Calculated properties

- indium arsenide (F-43m), APB on (110), periodic faults 30 Å apart, after lateral sliding from ideal registry, at −3% strain along the plane normal, accounting for work done against the constant load: HSE06 on r2SCAN geometries (remark: not checked against measurements; the cell has little or no gap; a shift away from the gap comes only from the repetition) calculated bandgap narrowing 0.229 eV, ΔE_VBM (E_VBM minus that of the perfect crystal) 0.251 eV, E_CBM − E_CBM(perfect crystal) 0.022 eV